DFT results

* cesium cadmium telluride Cs8Cd9Te15 [Cm]: r2SCAN+rVV10 volume 39.2 A^3/atom
* Sc-Ti-Sn compound ScTi6Sn4 [R-3m]: DFT-r2SCAN formation enthalpy -0.46 eV per atom